First-principles data

We ran DFT (r2SCAN) on TiNb$_5$Ru$_{10}$B$_4$ [P4/m, tetragonal] and found that its mean Bader basin volume (Ti) is 8.8 Å³, its mean Bader basin volume (Nb) is 12.8 Å³, its mean Bader basin volume (Ru) is 16.0 Å³ and its mean Bader basin volume (B) is 7.3 Å³.
When LiCoGa$_5$ [P4/mmm, tetragonal] is calculated with DFT (r2SCAN), the reflectance (450 nm) is 60 %, the reflectance (550 nm) is 59 %, the reflectance (633 nm) is 63 % and the reflectance (650 nm) is 63 %.
When CaMg2Pt2 [I4/mmm] is calculated with DFT (r2SCAN), the mean interband ε2 from 800 to 2500 nm is 17.
When LaPdAgAl$_2$ [P4/nmm, tetragonal] is calculated with DFT (r2SCAN), the elastic constant (C11) is 143 GPa, the elastic constant (C12) is 48.6 GPa, the elastic constant (C13) is 77.2 GPa, the elastic constant (C33) is 111 GPa, the elastic constant (C44) is 31.7 GPa and the elastic constant (C66) is 24.0 GPa.
We ran DFT (r2SCAN) on Ni8P2S [C2/m] and found that its unscreened plasma energy of free electrons is 3.62 eV, its least unscreened plasma energy over polarisations is 3.02 eV, its lowest plasmon is 21.28 eV, its plasmonic quality −ε1/ε2 at 633 nm is 0.20, its sunlight absorbed by an opaque piece is 41 % and its daylight through a 10 nm film is 27 %.
We ran r2SCAN+rVV10 on C10H8Br2CdN2 [C2/c] and found that its mean Bader charge (N) is -1.33 e, its mean Bader charge (H) is 0.09 e, its mean Bader charge (Cd) is 1.15 e, its mean Bader charge (C) is 0.20 e and its mean Bader charge (Br) is -0.63 e.
When Li$_5$Cu$_4$P$_6$ [Immm, orthorhombic] is calculated with DFT (r2SCAN), the permittivity at 633 nm (ε1) is 4.3 and the permittivity at 633 nm (ε2) is 3.8.
When Pd$_3$In$_2$S$_2$ [R$\bar{3}$m, rhombohedral] is calculated with DFT (r2SCAN), the nearest neighbours (Pd–S) is 2.33 Å and the nearest neighbours (Pd–In) is 2.83 Å.
When La₆RuRhIr₂ [R3] is calculated with DFT (r2SCAN), the colour CIELAB (L*) is 75, the colour CIELAB (a*) is 1, the colour CIELAB (b*) is -3 and the colour CIELAB (C*) is 3.
When MgHgTe$_2$ [P3m1, trigonal] is calculated with r2SCAN+rVV10 shifted to the HSE06 gap, the computed onset above band gap is 0.03 eV, the onset of direct absorption at 10 per μm is 2.12 eV, the direct absorption at 589 nm is 9.6 per μm and the efficiency of an ideal solar cell 0.5 μm thick by direct absorption is 30.2 %.
When ThZn$_4$Ga$_3$ [P4/mmm, tetragonal] is calculated with DFT (r2SCAN), the quadrupole coupling size (Zn) is 7.62 MHz and the highest NQR line (Zn) is 2.18 MHz.
We ran r2SCAN+rVV10 on NaTlCdCl$_6$ [P$\bar{3}$1c, trigonal] and found that its mean Bader basin volume (Na) is 9.4 Å³, its mean Bader basin volume (Tl) is 17.5 Å³, its mean Bader basin volume (Cd) is 15.7 Å³ and its mean Bader basin volume (Cl) is 31.2 Å³.